DFT results

the second transition state in the aqueous cleavage of the Ge-Ge bond of GeH2(GeH3)-GeH3 (a cluster model of germanium) by OH⁻, 2 further explicit waters, etchant at 1 mol/L, direct path with no adduct; at this point: H transfer by B3LYP-D4/C-PCM → Ge-Ge distance (bond to the leaving group) 4.180 Å, magnitude of the imaginary frequency 1319 cm-1